Calculated properties

clean β-Ga2O3(010) surface, surface O atom (bonded to H and 2 Ga; 0.1 Å below the adsorbate-free surface's top heavy atom) beside the adsorbed product of the step H2 → H* + H* (H2 dissociates at a bond to H), surface coverage 0.73 nm⁻² / PBEsol ΔSCF on r2SCAN+rVV10 geometries (remark: its lab check passed, but had no case like this; the surface is metastable, as it has a lower form; the product may have lower forms) / core-level O 1s binding energy (from the vacuum level of the adsorbate-free surface, calibrated to one measured line): 538.12 eV / core-level O 1s binding-energy shift (relative to the substrate's own line): 1.69 eV
hydroxylated (001) face of monoclinic-phase HfO2 bearing 7.6 bridging OH groups per square nanometer, surface O atom (bonded to 2 Hf, and to Sn of the adsorbate; 0.1 Å below the adsorbate-free surface's top heavy atom) beside reacted Sn(NMe2)4 (turned into C8H25N4Sn (with H from the slab, on Hf and O)), surface coverage 0.95 nm⁻² / r2SCAN ΔSCF on r2SCAN+rVV10 geometries (remark: its lab check passed, but had no case like this; other products may be lower) / core-level O 1s binding energy (from the vacuum level of the adsorbate-free surface, calibrated to one measured line): 535.15 eV / core-level O 1s binding-energy shift (relative to the substrate's own line): -0.15 eV / initial-state part of the O 1s shift (relative to the substrate's own line): -0.14 eV / final-state (screening) part of the O 1s shift (relative to the substrate's own line): -0.01 eV
hydroxylated (001) face of anatase-phase TiO2 bearing 4.7 terminal OH groups per square nanometer, surface O atom (bonded to H and Ti, and to Al of the adsorbate; donating an H bond to O; 0.1 Å below the adsorbate-free surface's top heavy atom) beside the adsorbed product of the step O-H* + AlMe3 → O-AlMe2* + CH4, surface coverage 0.78 nm⁻² / HSE06 ΔSCF on r2SCAN+rVV10 geometries (remark: its lab check passed, but had no case like this; the real surface's full reconstruction is left out; the product may have lower forms) / core-level O 1s binding energy (from the vacuum level of the adsorbate-free surface, calibrated to one measured line): 537.11 eV / core-level O 1s binding-energy shift (relative to the substrate's own line): 1.36 eV
SiO2(101) (α-cristobalite, single SiOH: 4.9 nm⁻²), surface O atom (bonded to H and Si, and to Hf of the adsorbate; donating an H bond to O; 0.1 Å above the adsorbate-free surface's top heavy atom) beside the adsorbed product of the step O-Hf(NEtMe)3* + O → O-HfO(NEtMe)2* + NEtMe (earlier: Hf(NEtMe)4 binds at O-H and loses NEtMe as HNEtMe), surface coverage 0.61 nm⁻² / HSE06 ΔSCF on r2SCAN+rVV10 geometries (remark: its lab check passed, but had no case like this; the product may have lower forms) / core-level O 1s binding energy (from the vacuum level of the adsorbate-free surface, calibrated to one measured line): 538.45 eV / core-level O 1s binding-energy shift (relative to the substrate's own line): 0.50 eV
OH- and H-passivated Ge(100)-2×1 (one of each per dimer, OH lining one side of the row and H the other), surface O atom (bonded to H and Ge, and to In of the adsorbate; 0.3 Å above the adsorbate-free surface's top heavy atom) beside reacted InMe3 (split into C2H6In (on O) and CH3 (on Ge)), surface coverage 0.78 nm⁻² / HSE06 ΔSCF on r2SCAN+rVV10 geometries (remark: its lab check passed, but had no case like this; other products may be lower) / core-level O 1s binding energy (from the vacuum level of the adsorbate-free surface, calibrated to one measured line): 536.80 eV
OH- and H-passivated Si(100)-2×1 (one of each per dimer, OH lining one side of the row and H the other), surface O atom (bonded to H and Si, and to In of the adsorbate; donating an H bond to O; 0.1 Å below the adsorbate-free surface's top heavy atom) beside intact adsorbed InCl3, surface coverage 0.85 nm⁻² / HSE06 ΔSCF on r2SCAN+rVV10 geometries (remark: its lab check passed, but had no case like this; the surface is metastable, as it has a lower form) / core-level O 1s binding energy (from the vacuum level of the adsorbate-free surface, calibrated to one measured line): 537.30 eV
hydroxylated hexagonal La2O3(0001) (10.0 OH/nm²), surface O atom (bonded to H and 2 La, and to Zn of the adsorbate; level with the adsorbate-free surface's top heavy atom; one of 3 alike) beside the adsorbed product of the step O-H* + ZnEt2 → O-ZnEt* + C2H6, surface coverage 0.83 nm⁻² / HSE06 ΔSCF on r2SCAN+rVV10 geometries (remark: its lab check passed, but had no case like this; one of several forms of this termination; the surface is metastable, as it has a lower form; the product may have lower forms; a little less sure, as it converged slowly) / core-level O 1s binding energy (from the vacuum level of the adsorbate-free surface, calibrated to one measured line): 534.91 eV
bare, unpassivated (100) TiN, O atom (bonded to C, and to Ti of the surface) of intact adsorbed HCHO, surface coverage 0.86 nm⁻² / r2SCAN ΔSCF on r2SCAN+rVV10 geometries (remark: its lab check passed, but had no case like this) / core-level O 1s binding energy (from the Fermi level, calibrated to one measured line): 530.54 eV